Relaxed structures from a DFT study of the gas-phase protolysis Rh(hfac)(CO)2 + (CH3)2NNH2 → Rh(CH3N(CH3)NH)(CO)2 + Hhfac; Hhfac: hexafluoroacetylacetone (enol), hfac: hexafluoroacetylacetonate

They can include metastable forms and fragments. Learned potentials proposed many of the starting structures.

The reactants' complex (9 C, 6 F, 9 H, 2 N, 4 O and 1 Rh atoms, singlet), relaxed in ωB97X-D3(BJ):
31
pbc="F F F"
Rh -0.623 1.298 -0.912
C -0.401 2 -2.605
O -0.274 2.433 -3.653
C -2.46 1.6 -1.02
O -3.583 1.785 -1.048
O -0.24 -1.304 -0.995
C -0.839 -2.011 -0.181
C -1.33 -1.644 1.105
H -1.762 -2.418 1.733
C -1.262 -0.353 1.614
O -0.876 0.726 1.078
C -1.694 -0.128 3.082
F -2.649 0.813 3.154
F -0.638 0.299 3.803
F -2.167 -1.236 3.676
C -1.034 -3.486 -0.631
F -1.749 -3.528 -1.766
F -1.667 -4.247 0.28
F 0.162 -4.053 -0.872
C 1.937 0.445 0.558
H 1.496 -0.557 0.573
H 1.572 1.01 1.424
H 3.039 0.369 0.599
N 1.54 1.131 -0.689
C 2.145 2.477 -0.715
H 3.242 2.402 -0.607
H 1.915 2.961 -1.67
H 1.736 3.07 0.112
N 2.011 0.42 -1.845
H 1.466 -0.437 -1.895
H 2.986 0.16 -1.687

An intermediate (9 C, 6 F, 9 H, 2 N, 4 O and 1 Rh atoms, singlet), relaxed in ωB97X-D3(BJ):
31
pbc="F F F"
Rh -2.876 -0.835 -1.382
C -3.252 -0.688 -3.224
O -3.458 -0.585 -4.337
C -4.302 -2.036 -1.119
O -5.161 -2.759 -0.933
O 1.186 -0.485 -1.266
C 2.314 -0.21 -0.799
C 2.678 0.69 0.213
H 3.73 0.782 0.467
C 1.74 1.486 0.914
O 0.509 1.53 0.785
C 2.292 2.426 2.021
F 1.772 2.076 3.217
F 3.631 2.406 2.147
F 1.929 3.699 1.779
C 3.449 -1.034 -1.462
F 4.68 -0.729 -1.011
F 3.254 -2.349 -1.234
F 3.45 -0.846 -2.793
C -2.39 0.492 1.347
H -3.079 1.196 0.86
H -1.583 1.038 1.859
H -2.957 -0.125 2.057
N -1.814 -0.402 0.328
C -0.888 -1.402 0.894
H -0.082 -0.893 1.442
H -0.458 -1.998 0.08
H -1.469 -2.049 1.564
N -1.279 0.288 -0.795
H -1.306 1.292 -0.648
H -0.263 0.025 -0.972
